Simulation summary

Task: estimate the r2SCAN molecular dynamics result for the recoil ejection of WCl from the surface of initially bare W(110), then modified (added Cl: 3.5 per nm²) (kick along the outward normal to the group WCl as a whole with ligands that it shared with its neighbours, which has 10 W-W and 2 Cl-W bonds to the surface and whose W lies 1.91 Å below the highest atom, 0.85 nm² cell at 0 K, one trajectory after a recoil of 12.74 eV).
Answer: rise of the WCl (at 159.84 fs) 3.51 Å, rise of the WCl (at 208.24 fs) 4.04 Å and rise of the WCl (at 261.83 fs) 4.52 Å